DFT results

With r2SCAN, we obtain for HfTaCu [#129] a volume of 17.1 Å³ per atom.
With r2SCAN+rVV10, we obtain for C12H14Br2CuN2 [#14] a volume of 10.5 Å³ per atom.
With r2SCAN+U, we obtain for Na2MnO2 [#15] a volume of 13.3 Å³ per atom.
With r2SCAN, we obtain for Ba2BiTaO6 [C2/m] a volume of 15.8 Å³ per atom.